Computed values

1. Cd1 Ge1 O5 Sn1 (C2/c): MACE-MPA-0 (machine-learned potential) wavenumber of the lowest-lying optical phonon at the Brillouin zone centre (negative if imaginary) 26.84 cm-1
2. Al1 Au2 (Cmmm): DFT (PBEsol) wavenumber of the lowest-lying optical phonon at the Brillouin zone centre (negative if imaginary) -46.02 cm-1